First-principles data

With r2SCAN+rVV10, we obtain for Bi_4 cluster on the clean MgO(100) surface (most stable isomer lying flat on the surface) a minimum Bi-Bi interatomic distance in the cluster of 2.95 Å, a shortest adsorbate–O(surface) distance of 3.15 Å, a net Bader charge of the cluster of -0.11 e, a cluster net spin magnetic moment from Hirshfeld analysis of 0.0 Bohr magnetons and a binding energy of the cluster to the surface, relative to the free cluster in the same frozen geometry (positive if bound) of 1.13 eV.
Calculations on Bi_4 cluster on the clean TiC(100) surface (most stable three-dimensional or standing geometry) with r2SCAN+rVV10 yield a minimum Bi-Bi interatomic distance in the cluster of 2.98 Å, a shortest adsorbate–C(surface) distance of 2.29 Å, a net Bader charge of the cluster of 0.52 e, a cluster net spin magnetic moment from Hirshfeld analysis of 0.0 Bohr magnetons and a binding energy of the cluster to the surface, relative to the free cluster in the same frozen geometry (positive if bound) of 4.87 eV.